Computed values

rev-vdW-DF2 gives gaseous Ga2(C11H23NO3)2(Me)2 in the saturated vapor over solid Ga2(C11H23NO3)2(Me)2 (C11H23NO3 has SMILES COCCN(CC(C)(C)[O-])CC(C)(C)[O-]) (molecular crystal, P1̄, Z = 1 per primitive cell, hypothetical packing taken from the Al analogue) (remark: this method missed its lab check on differences between like compounds; melting and decomposition are ignored; this method overstates metal-organics' vapor pressures, on average over tenfold; this functional's sublimation energies depend on the pseudopotentials) a mole fraction (at the temperature where the vapor pressure is 1 Torr) of 0.21.